Simulation summary

With PBEsol on r²SCAN geometries, we obtain for W-site Y in amorphous W2C (mean over sites) (remark: not checked against measurements; a learned potential made the glass) a substitution energy relative to bulk Y and bulk W of -0.05 eV.
Calculations on Pd in place of one Al atom 4.4 Å below the Al/Ir-terminated IrAl(110) surface with RPBE on rescaled rev-vdW-DF2 geometries (remark: the same calculation in rev-vdW-DF2 missed its lab check on pure metals) yield a substitutional energy of Pd at the Al site (μ_Pd and μ_Al from the pure solids) of 3.04 eV.
With BEEF-vdW on rescaled rev-vdW-DF2 geometries, we obtain for the NiSi(111) slab with one Zr atom substituted at the Si site 4.9 Å below its Ni/Si-terminated surface (axes b < a < c) (remark: the same calculation in rev-vdW-DF2 missed its lab check on pure metals) a substitutional energy of Zr at the Si site (μ_Zr and μ_Si from the pure solids) of 0.52 eV.
Calculations on substitutional Nb at the Ni site 1.4 Å below the Al-terminated NiAl(100) surface with r²SCAN+rVV10 on rescaled rev-vdW-DF2 geometries (remark: the same calculation in rev-vdW-DF2 missed its lab check on pure metals; the clean slab may be magnetic; metastable, as a structure with a displaced host atom lies lower) yield an E_f(Nb_Ni) vs. solid Nb and FM bulk Ni of 1.70 eV.
Calculations on a substitutional Sc atom in the topmost atomic layer of the stepped Ru(10-15) surface with BEEF-vdW on rescaled rev-vdW-DF2 geometries (remark: the same calculation in rev-vdW-DF2 missed its lab check on pure metals) yield a substitutional energy of Sc at the Ru site (μ_Sc and μ_Ru from the pure solids) of -2.01 eV and an impurity segregation energy, E(this site) − E(same site type 3.9 Å deep) of -1.40 eV.
With PBEsol on r²SCAN geometries, we obtain for Ti-site Sn in amorphous Ti47N33O20 (mean over sites) (remark: not checked against measurements; a learned potential made the glass) a substitution energy relative to bulk Sn and bulk Ti of 5.39 eV.
Calculations on Au on Ti's site in amorphous Ti47N33O20 (mean over sites) with RPBE on r²SCAN geometries (remark: not checked against measurements; a learned potential made the glass) yield a substitution energy relative to bulk Au and bulk Ti of 4.29 eV.
Calculations on H in place of one Ir atom in the top plane of the Ir(100) surface (H sits at the side of the vacancy, whose formation is included) with rev-vdW-DF2 (remark: this method missed its lab check on pure metals; the real surface reconstructs, unlike this one; metastable, as the impurity lies lower away from the site) yield an E_f(H_Ir) with μ_H = ½ E(H2, g) and μ_Ir from bulk Ir of 0.91 eV and an impurity segregation energy, E(this site) − E(same site type 3.8 Å deep) of -1.22 eV.
With DFT-r2SCAN, we obtain for W-site Re in amorphous W64B20N16 (mean over sites) (remark: not checked against measurements; a learned potential made the glass) a substitution energy relative to bulk Re and bulk W of -0.11 eV.
With rev-vdW-DF2, we obtain for Ta on one Ti site 0.2 Å below the TiN(100) surface (remark: this method missed its lab check on pure metals) a substitutional energy of Ta at the Ti site (μ_Ta and μ_Ti from the pure solids) of 1.34 eV.
With r²SCAN+rVV10 on rescaled rev-vdW-DF2 geometries, we obtain for ε-TaN(10-11), N-terminated, with one N at 4.8 Å depth replaced by Hf (Hf relaxes off the site) (remark: the same calculation in rev-vdW-DF2 missed its lab check on pure metals; metastable, as a structure with a displaced host atom lies over 1 eV lower) a substitution energy of Hf for N, Hf from solid Hf, N returned to gaseous NH3 minus 3/2 H2 of 11.34 eV.
Calculations on Sn on Ni's site in amorphous Ni50Zr50 (mean over sites) with RPBE on r²SCAN geometries (remark: not checked against measurements; a learned potential made the glass; only 2 sites gave a value) yield a substitution energy relative to bulk Sn and bulk Ni of 0.52 eV.
With rev-vdW-DF2, we obtain for Pt_Mo defect 1.2 Å beneath the Si-terminated hexagonal MoSi2(10-11) surface (remark: this method missed its lab check on pure metals) a substitutional energy of Pt at the Mo site (μ_Pt and μ_Mo from the pure solids) of 0.08 eV and an impurity segregation energy, E(this site) − E(same site type 4.6 Å deep) of -1.13 eV.
With r²SCAN+rVV10 on rescaled rev-vdW-DF2 geometries, we obtain for the Ru/Si-terminated CsCl-type RuSi(110) surface with one top-plane Si atom replaced by H (H sits at the side of the vacancy, whose formation is included) (remark: the same calculation in rev-vdW-DF2 missed its lab check on pure metals) an E_f(H_Si) with μ_H = ½ E(H2, g) and μ_Si from bulk Si of 1.63 eV and an impurity segregation energy, E(this site) − E(same site type 4.2 Å deep) of -0.20 eV.
With BEEF-vdW on rescaled rev-vdW-DF2 geometries, we obtain for substitutional In at the Zr site 1.1 Å below the Si-terminated ZrSi2(021) surface (axes c < a < b, In relaxes off the site) (remark: the same calculation in rev-vdW-DF2 missed its lab check on pure metals) a substitutional impurity formation energy (μ_In set by gaseous InH3 minus 3/2 H2, μ_Zr by bulk solid Zr) of 0.67 eV.
With DFT-r2SCAN, we obtain for W-site Ga in amorphous W2C (mean over sites) (remark: not checked against measurements; a learned potential made the glass) a substitution energy relative to bulk Ga and bulk W of 0.62 eV.
With BEEF-vdW on rescaled rev-vdW-DF2 geometries, we obtain for a substitutional Zr impurity at a lattice site 4.4 Å beneath the (110) surface of W (remark: the same calculation in rev-vdW-DF2 missed its lab check on pure metals) a substitutional energy of Zr at the W site (μ_Zr and μ_W from the pure solids) of -0.01 eV.
With RPBE on rescaled rev-vdW-DF2 geometries, we obtain for Zr in place of one Si atom 3.0 Å below the Co/Si-terminated CoSi(100) surface (remark: the same calculation in rev-vdW-DF2 missed its lab check on pure metals; the clean slab may be magnetic) a substitutional energy of Zr at the Si site (μ_Zr and μ_Si from the pure solids) of 1.21 eV.
Calculations on Ru-site Pt in amorphous Ru70Ta30 (mean over sites) with DFT-r2SCAN (remark: not checked against measurements; a learned potential made the glass) yield a substitution energy relative to bulk Pt and bulk Ru of -0.44 eV.
With RPBE on r²SCAN geometries, we obtain for Ta-site Nb in amorphous Ir45Ta55 (mean over sites) (remark: not checked against measurements; a learned potential made the glass; only 2 sites gave a value) a substitution energy relative to bulk Nb and bulk Ta of 0.11 eV.
With RPBE on r²SCAN geometries, we obtain for Ni-site P in amorphous Ni50Zr50 (mean over sites) (remark: not checked against measurements; a learned potential made the glass; only 2 sites gave a value) a substitution energy relative to bulk P and bulk Ni of -1.85 eV.
Calculations on H in place of one Mo atom 0.7 Å below the stepped Mo(321) surface (H sits at the side of the vacancy, whose formation is included) with rev-vdW-DF2 (remark: this method missed its lab check on pure metals; metastable, as the impurity lies lower away from the site) yield an E_f(H_Mo) with μ_H = ½ E(H2, g) and μ_Mo from bulk Mo of 0.82 eV and an impurity segregation energy, E(this site) − E(same site type 4.0 Å deep) of -1.70 eV.
Calculations on substitutional Pd on one Si site 4.6 Å below the Si-terminated NiSi2(111) surface with rev-vdW-DF2 (remark: this method missed its lab check on pure metals) yield a substitutional energy of Pd at the Si site (μ_Pd and μ_Si from the pure solids) of -0.59 eV.
Calculations on Pd-doped Rh(100) (one substitutional Pd in the topmost layer) with BEEF-vdW on rescaled rev-vdW-DF2 geometries (remark: the same calculation in rev-vdW-DF2 missed its lab check on pure metals) yield a substitutional energy of Pd at the Rh site (μ_Pd and μ_Rh from the pure solids) of -0.28 eV and an impurity segregation energy, E(this site) − E(same site type 3.7 Å deep) of -0.58 eV.